{"formula": "calcium aluminum oxide (Ca2Al2O5)", "sg": "No. 46", "case": "native O interstitial", "xc": "r2SCAN with HSE06 band edges", "remark": "further charges may be stable", "number of unpaired electrons in the 0 charge state": 0.00, "number of unpaired electrons in the -1 charge state": 1, "number of unpaired electrons in the -2 charge state": 0.00}
{"formula": "Ag2BeSiSe4", "sg": "No. 82", "case": "Ni atom occupying a Be lattice site", "xc": "r2SCAN with HSE06 band edges", "number of unpaired electrons in the +1 charge state": 3, "number of unpaired electrons in the 0 charge state": 2, "number of unpaired electrons in the -1 charge state": 1}
{"formula": "SrCuScSe2S", "sg": "No. 63", "case": "Sc monovacancy", "xc": "r2SCAN with HSE06 band edges", "number of unpaired electrons in the +1 charge state": 0.00, "number of unpaired electrons in the -1 charge state": 0.00, "number of unpaired electrons in the -2 charge state": 1, "number of unpaired electrons in the -3 charge state": 0.00}
{"formula": "copper indium gallium sulfide (Cu2InGaS4)", "sg": "No. 82", "case": "Cu on the In site", "xc": "r2SCAN with HSE06 band edges", "number of unpaired electrons in the 0 charge state": 2, "number of unpaired electrons in the -1 charge state": 1, "number of unpaired electrons in the -2 charge state": 0.00}
{"formula": "zinc platinum oxide (ZnPt3O6)", "sg": "No. 65", "case": "Cl atom occupying an O lattice site, 4j, frac. coords. 0 0.15 0.5", "xc": "r2SCAN with HSE06 band edges", "remark": "further charges may be stable", "number of unpaired electrons in the +1 charge state": 0.00, "number of unpaired electrons in the 0 charge state": 1}
{"formula": "silver indium gallium selenide (Ag3InGa2Se6)", "sg": "No. 82", "case": "Ga monovacancy, on the 2b lattice site at 0, 0, 0.5", "xc": "r2SCAN+rVV10 with HSE06 band edges", "number of unpaired electrons in the +2 charge state": 1, "number of unpaired electrons in the +1 charge state": 0.00, "number of unpaired electrons in the 0 charge state": 1, "number of unpaired electrons in the -1 charge state": 2, "number of unpaired electrons in the -2 charge state": 1, "number of unpaired electrons in the -3 charge state": 0.00}
{"formula": "beta-NaFeO2-type MgSiN2", "case": "Fe atom occupying a Mg lattice site", "xc": "r2SCAN with HSE06 band edges", "number of unpaired electrons in the +1 charge state": 5, "number of unpaired electrons in the 0 charge state": 4, "number of unpaired electrons in the -1 charge state": 3}
{"formula": "pyrite-type MgTe2", "case": "Br atom occupying a Te lattice site", "xc": "r2SCAN+rVV10 with HSE06 band edges", "number of unpaired electrons in the +1 charge state": 0.00, "number of unpaired electrons in the 0 charge state": 1, "number of unpaired electrons in the -1 charge state": 0.00}
{"formula": "calcium magnesium oxide (Ca3MgO4)", "sg": "No. 65", "case": "O monovacancy, site multiplicity 4, Wyckoff letter h, frac. coords 0.26 0 0.5", "xc": "r2SCAN with HSE06 band edges", "remark": "further charges may be stable", "number of unpaired electrons in the +2 charge state": 0.00, "number of unpaired electrons in the +1 charge state": 1, "number of unpaired electrons in the 0 charge state": 0.00}
{"formula": "GeSi3O8", "sg": "No. 154", "case": "Al atom occupying a Ge lattice site", "xc": "r2SCAN with HSE06 band edges", "remark": "further charges may be stable", "number of unpaired electrons in the 0 charge state": 1, "number of unpaired electrons in the -1 charge state": 0.00}
{"formula": "calcium hafnium titanium oxide (CaHfTi2O7)", "sg": "No. 2", "case": "Al atom occupying a Ti lattice site, 2i site at (0.37, 0.13, 0.75)", "xc": "r2SCAN with HSE06 band edges", "number of unpaired electrons in the +1 charge state": 0.00, "number of unpaired electrons in the 0 charge state": 1, "number of unpaired electrons in the -1 charge state": 0.00}
{"formula": "cesium zirconium fluoride (Cs2ZrF6)", "sg": "No. 164", "case": "Cr atom occupying a Zr lattice site", "xc": "r2SCAN with HSE06 band edges", "number of unpaired electrons in the +2 charge state": 0.00, "number of unpaired electrons in the +1 charge state": 1, "number of unpaired electrons in the 0 charge state": 2, "number of unpaired electrons in the -1 charge state": 3, "number of unpaired electrons in the -2 charge state": 4}
{"formula": "Zn8Se7S", "sg": "No. 216", "case": "native Se interstitial", "xc": "r2SCAN with HSE06 band edges", "number of unpaired electrons in the +2 charge state": 0.00, "number of unpaired electrons in the +1 charge state": 1, "number of unpaired electrons in the 0 charge state": 0.00}
{"formula": "defect chalcopyrite ZnGa2S4", "sg": "No. 82", "case": "Zn monovacancy", "xc": "r2SCAN with HSE06 band edges", "remark": "further charges may be stable", "number of unpaired electrons in the +4 charge state": 0.00, "number of unpaired electrons in the +3 charge state": 1, "number of unpaired electrons in the +2 charge state": 0.00, "number of unpaired electrons in the +1 charge state": 1, "number of unpaired electrons in the 0 charge state": 2, "number of unpaired electrons in the -1 charge state": 1}
{"formula": "magnesium beryllium sulfide (MgBeS2)", "sg": "No. 122", "case": "Be on the Mg site", "xc": "r2SCAN with HSE06 band edges", "number of unpaired electrons in the +2 charge state": 0.00, "number of unpaired electrons in the +1 charge state": 1, "number of unpaired electrons in the 0 charge state": 0.00}
{"formula": "Cu2MgSiSeS3", "sg": "No. 8", "case": "Mg monovacancy", "xc": "r2SCAN with HSE06 band edges", "number of unpaired electrons in the -1 charge state": 1, "number of unpaired electrons in the -2 charge state": 0.00}
{"formula": "CaB4S7", "sg": "Pmn21", "case": "Fe on Ca's site", "xc": "r2SCAN with HSE06 band edges", "number of unpaired electrons in the 0 charge state": 4, "number of unpaired electrons in the -1 charge state": 3}
{"formula": "BaCu2O2", "sg": "I41/amd", "case": "Mg on Cu's site", "xc": "r2SCAN with HSE06 band edges", "number of unpaired electrons in the +1 charge state": 0.00, "number of unpaired electrons in the 0 charge state": 1}
{"formula": "strontium aluminum oxide (SrAl4O7)", "sg": "No. 15", "case": "C atom occupying an O lattice site, 8f lattice site located at 0.19, 0.45, 0.1", "xc": "r2SCAN with HSE06 band edges", "number of unpaired electrons in the +4 charge state": 0.00, "number of unpaired electrons in the +3 charge state": 1, "number of unpaired electrons in the +2 charge state": 0.00, "number of unpaired electrons in the +1 charge state": 1, "number of unpaired electrons in the 0 charge state": 0.00, "number of unpaired electrons in the -1 charge state": 1}
{"formula": "C10H8Dy2N4O14S", "sg": "C2/c", "case": "N vacancy, site 8f at 0.11 0.29 0.11", "xc": "r2SCAN+rVV10 with HSE06 band edges", "number of unpaired electrons in the +1 charge state": 0.00, "number of unpaired electrons in the 0 charge state": 1, "number of unpaired electrons in the -1 charge state": 0.00}
{"formula": "WZ AlAs", "case": "native As interstitial", "xc": "r2SCAN with HSE06 band edges", "remark": "further charges may be stable", "number of unpaired electrons in the +3 charge state": 0.00, "number of unpaired electrons in the +1 charge state": 0.00, "number of unpaired electrons in the 0 charge state": 1, "number of unpaired electrons in the -1 charge state": 0.00}
{"formula": "Ba2NH", "sg": "No. 166", "case": "N monovacancy", "xc": "r2SCAN with HSE06 band edges", "remark": "further charges may be stable", "number of unpaired electrons in the +3 charge state": 0.00, "number of unpaired electrons in the +2 charge state": 1, "number of unpaired electrons in the +1 charge state": 0.00}
{"formula": "titanium tin oxide (TiSnO3)", "sg": "No. 11", "case": "In atom occupying a Sn lattice site", "xc": "r2SCAN+rVV10 with HSE06 band edges", "number of unpaired electrons in the +1 charge state": 0.00, "number of unpaired electrons in the 0 charge state": 1, "number of unpaired electrons in the -1 charge state": 0.00}
{"formula": "Y6SeO12", "sg": "No. 148", "case": "O monovacancy, 18f lattice site located at 0.04, 0.18, 0.89", "xc": "r2SCAN with HSE06 band edges", "remark": "further charges may be stable", "number of unpaired electrons in the +2 charge state": 0.00, "number of unpaired electrons in the +1 charge state": 1, "number of unpaired electrons in the 0 charge state": 0.00}